CoPtNi4Cu2 (space group P3m1), at 2.5 GPa by PBEsol => volume per atom 11.3 Å³ per atom
β-manganese pyrovanadate (space group C2/m), -1.5% [100] uniaxial strain by SevenNet-0 (machine-learned potential) => total energy per atom referenced to zero strain 0.309 meV per atom, axial stress under uniaxial loading (tensile positive) -0.462 GPa
In2GaAlSb4 (space group P3m1), +2.4% biaxial strain in the (0001) plane by PET-MAD-S 1.6 (machine-learned potential) (remark: without LO-TO splitting) => highest Γ-point phonon frequency 310 cm-1
LaI2, sheet by PBE (remark: without LO-TO splitting) => highest Γ-point phonon frequency 134 cm-1
ordered Sn0.5Ge0.5O2 (space group Cmmm) by rigid-ion Morse (force field) (remark: without LO-TO splitting) => highest Γ-point phonon frequency 917 cm-1
MnFe2Ni9 (space group Cmmm) by PBE => net magnetization 1.21 μ_B/atom
ordered AlAs0.5Sb0.5 (space group P3m1), -1% [0001] uniaxial strain by PET-OMat-S+D3(BJ) (machine-learned potential) => volume per atom 25.7 Å³ per atom
PdSn4 (space group Ccce), -1% uniaxial strain along [001] by r2SCAN => maximum first-shell bond length around tin 2.805 Å, average transverse strain 0.322 %
PtNiCuAl3 (space group P3m1) by EAM (force field) (remark: without LO-TO splitting) => highest Γ-point phonon frequency 293 cm-1
fluorite-type stannic oxide (space group Fm-3m) by PBE => ρ 7.352 g/cm³, average nearest-neighbor distance 2.228 Å, length of lattice vector a 5.144 Å, mean bond length between the Sn site and its 8 nearest neighbours 2.228 Å [lab value: SnO2 (P42/mnm): density = 6.95 g/cm³ (298 K)]
MgPb4S3Se2 (space group Cm), +1.5% shear, axes [001] and [010] by mBJ => reciprocal of the direction-averaged inverse hole effective mass 0.278 mₑ
LiBS2 (space group I-42d) by MACE-MPA-0 (machine-learned potential) => volume per atom 14.9 Å³ per atom
iridium ditelluride (space group P-3m1) by MS2 (remark: doubtful: it includes the strain energy of another functional's geometry) => formation energy -0.30 eV atom⁻¹
ordered InSb0.75As0.25 (space group P-43m) by HSE06 => calculated VBM–CBM gap 0.00 eV
IrHf2VO8 (space group Cmm2) by MACE-MPA-0 (machine-learned potential) => polycrystalline shear modulus in the Voigt-Reuss-Hill approximation 80.08 GPa, VRH Young's modulus 213.6 GPa, Poisson's ratio (Hill) 0.334, isotropic aggregate VP 6.124 km/s, polycrystalline transverse sound velocity 3.060 km/s, θD^el 449.1 K
InGaSb2 (space group P3m1) by LDA => formation energy -0.10 eV atom⁻¹